Computed values

single Mo adatom on a coherently strained Ru bilayer on a substrate of Cu(111); transition-state theory on PBEsol (remark: not checked against measurements; the adatom is partly embedded, or the surface buckles under it; probably depends on the cell's size; the added element's arrangement is assumed; the prefactor is assumed, and may be tenfold off); kex per path, adatom ↔ surface atom (T = 25 °C) 4e-12 s⁻¹; kex per path, adatom ↔ surface atom (T = 100 °C) 3.7e-07 s⁻¹; kex per path, adatom ↔ surface atom (T = 250 °C) 0.18 s⁻¹; kex per path, adatom ↔ surface atom (T = 400 °C) 270 s⁻¹
single Cu adatom on Ru(0001) with Bi in a quarter of its top layer; transition-state theory on RPBE with PBEsol's prefactor (remark: not checked against measurements; the clean slab's structure differs between functionals; the added element's arrangement is assumed; the prefactor is assumed, and may be tenfold off); kex per path, adatom ↔ surface atom (T = 25 °C) 91 s⁻¹; kex per path, adatom ↔ surface atom (T = 100 °C) 13000 s⁻¹; kex per path, adatom ↔ surface atom (T = 250 °C) 3.6e+06 s⁻¹; kex per path, adatom ↔ surface atom (T = 400 °C) 8.1e+07 s⁻¹